First-principles data

| Compound | Case | Method | Remark | Result |
|---|---|---|---|---|
| reduced-density amorphous InGaZnO₄ (ρ = 5.53 g cm⁻³) | Ga atom (bonded to 4 O; 3.83 Å from the defect) at interstitial H (charge -1; as H on metal; nearest metals In at 1.9 Å, In at 2.0 Å, Zn at 2.2 Å, Ga at 3.2 Å and Zn at 3.3 Å) | HSE06 on r²SCAN geometries | such values missed their lab check; a learned potential made the glass; usually not the lowest form at this charge | ⁷¹Ga quadrupole coupling constant (C_Q) -12.7 MHz |
| a-In–Ga–Zn–O with cation ratio In:Ga:Zn = 1:3:2 | Ga atom (bonded to 4 O at 1.79 to 1.89 Å), quenched sample no. 2, free of defects | r²SCAN with semicore states | such values missed their lab check; a learned potential made the glass | ⁷¹Ga quadrupole coupling constant (C_Q) -18.9 MHz |
| Ga₂O₃ in the amorphous phase | Ga atom (neighbours O at 1.87, 2.00, 2.05 and 2.06 Å; H at 1.52 Å; nearest metal Ga at 3.03 Å; 1.52 Å from the defect) at an O vacancy holding one H (charge -1; as H on metal; the missing O was bonded to 3 Ga; nearest metals Ga at 1.1 Å, Ga at 1.6 Å, Ga at 2.5 Å, Ga at 3.1 Å and Ga at 3.4 Å) | LAK on r²SCAN geometries | such values missed their lab check; a learned potential made the glass; metals trap two of the electrons, and in HSE06 such forms are almost never as stable as charge +1 | ⁷¹Ga quadrupole coupling constant (C_Q) -39.7 MHz; quadrupolar asymmetry parameter η_Q 0.31 |
| a-In–Ga–Zn–O with cation ratio In:Ga:Zn = 1:1:2 | Ga atom (bonded to 4 O; 3.99 Å from the defect) at an O vacancy (charge 0; the missing O was bonded to 1 In and 2 Zn; nearest metals In at 1.8 Å, Zn at 1.8 Å, Zn at 2.2 Å, Zn at 2.8 Å and In at 3.4 Å) | r2SCAN meta-GGA | such values missed their lab check; a learned potential made the glass; the sign means little, as η is near 1 | ⁷¹Ga quadrupole coupling constant (C_Q) -13.7 MHz; quadrupolar asymmetry parameter η_Q 0.95 |
| a-In–Ga–Zn–O with cation ratio In:Ga:Zn = 1:2:1 | Ga atom (neighbours O at 1.82, 1.85 and 1.86 Å; H at 1.65 Å; nearest metal Ga at 2.98 Å; 1.65 Å from the defect) at an O vacancy holding one H (charge +1; as H on metal; the missing O was bonded to 1 In and 2 Ga; nearest metals Ga at 1.8 Å, In at 1.9 Å, Ga at 2.2 Å, Ga at 3.6 Å and Ga at 3.7 Å) | r2SCAN meta-GGA | such values missed their lab check; a learned potential made the glass; includes a lasting rearrangement of the glass | ⁷¹Ga quadrupole coupling constant (C_Q) -17.3 MHz; quadrupolar asymmetry parameter η_Q 0.74 |
| amorphous In-Ga-Zn oxide (In:Ga:Zn = 2:2:1) | Ga atom (bonded to 5 O; 2.66 Å from the defect) at interstitial H (charge +1; as a hydroxyl; nearest metals Zn at 2.4 Å, In at 2.4 Å, Zn at 2.6 Å, Ga at 2.7 Å and Zn at 2.9 Å) | HSE06 on r²SCAN geometries | such values missed their lab check; a learned potential made the glass | ⁷¹Ga quadrupole coupling constant (C_Q) 18.1 MHz |
| amorphous In-Ga oxide (In:Ga = 1:1) | Ga atom (neighbours O at 1.82, 1.82 and 1.97 Å; H at 1.54 Å; nearest metal Ga at 2.91 Å; 1.54 Å from the defect) at an O vacancy holding two H (charge 0; as two H on metals; the missing O was bonded to 1 In and 2 Ga; nearest metals Ga at 1.9 Å, Ga at 2.0 Å, In at 2.2 Å, In at 3.5 Å and Ga at 3.7 Å) | r2SCAN meta-GGA | such values missed their lab check; a learned potential made the glass | ⁷¹Ga quadrupole coupling constant (C_Q) 31.2 MHz; quadrupolar asymmetry parameter η_Q 0.20 |
| a-In–Ga–Zn–O with cation ratio In:Ga:Zn = 3:1:2 | Ga atom (bonded to 4 O; 3.70 Å from the defect) at an O vacancy holding one H (charge -1; as H on metal; the missing O was bonded to 2 In, 1 Ga and 1 Zn; nearest metals Ga at 1.9 Å, Zn at 1.9 Å, In at 2.1 Å, In at 2.3 Å and In at 3.7 Å) | LAK on r²SCAN geometries | such values missed their lab check; a learned potential made the glass; metals trap two of the electrons, and in HSE06 such forms are almost never as stable as charge +1 | ⁷¹Ga quadrupole coupling constant (C_Q) 23.3 MHz |